compound	symmetry	method	remark	magnetic moment [μB per atom]
Ba1 La1 Pd2 Sb2	P3̄m1, trigonal	r2SCAN meta-GGA	-	0.00
B1 Li1	R3̄m, rhombohedral	r²SCAN+rVV10	-	0.00
Al1 Mg1 Mn1 O4	Imma, orthorhombic	r2SCAN meta-GGA	-	0.00
zinc-blende BSb	-	r2SCAN meta-GGA	-	0.00
Ba2 Ge2 S7 Zn1	P4̄2₁m, tetragonal	r²SCAN+rVV10	-	0.00
Al6 Ba5 O14	Cmc2₁, orthorhombic	HSE06 hybrid DFT	-	0.00
Ti2WIn	Fm-3m	r²SCAN+rVV10	-	0.00
TbDy3Al8	R3m	r2SCAN meta-GGA	4f moments left out	0.00
Ag1 C1 K1 O3	Ibca, orthorhombic	r²SCAN+rVV10	-	0.00
Ga4 K1 Pt4	I422, tetragonal	r2SCAN meta-GGA	-	0.00
Na1 Te6 Zr3	P3̄m1, trigonal	r²SCAN+rVV10	-	0.00
Cd4BeTe5	P3m1	r²SCAN+rVV10	-	0.00
SmCu6In6	Immm	r2SCAN meta-GGA	4f moments left out	0.00
Br3 Ca3 Sb1	Pm3̄m, cubic	r²SCAN+rVV10	-	0.00
Mg1 O12 S3 Sn1	R3c, rhombohedral	r²SCANh	-	0.00
Mn3FeAl4	P4/mmm	r2SCAN meta-GGA	-	0.07
Gd2 O4 Sr1	Pnma, orthorhombic	r²SCAN+rVV10	-	0.00
ordered Hg₀.₅Cd₀.₅O	C2/m, monoclinic	HSE06+D3	-	0.00
Li3 O6 Ti1 V2	C2/m, monoclinic	r2SCAN meta-GGA	-	0.00
Cu7 In8 Na1 Te16	I4̄, tetragonal	HSEsol	-	0.00
zircon-type HfSiO₄	-	HSE06 hybrid DFT	-	0.00
Cu3 Si1 Te4	I4̄2m, tetragonal	r2SCAN meta-GGA	-	0.00
Au4 La1 Zn6	P6̄m2, hexagonal	r2SCAN meta-GGA	-	0.00
As15 In16 Si1	I4̄3m, cubic	r²SCAN+rVV10	-	0.00
Bi2 O7 Ta1 Y1	Imma, orthorhombic	r²SCANh	-	0.00
O8 S2 Sm2 Ta3	Pnnm, orthorhombic	r2SCAN meta-GGA	4f moments left out	0.00
HfTiTa2B4	Pmm2	r2SCAN meta-GGA	-	0.00
Bi2 La1 Ni1	P4/nmm, tetragonal	r2SCAN meta-GGA	-	0.00
V20BeSi4C7	Cmm2	r2SCAN meta-GGA	-	0.00
B2 BaS	-	r²SCAN+rVV10	-	0.00
Co2 Si1 Zn1	Fm3̄m, cubic	DFT (PBEsol)	-	0.00
Mg3Rh3Sb	R-3m	r2SCAN meta-GGA	-	0.00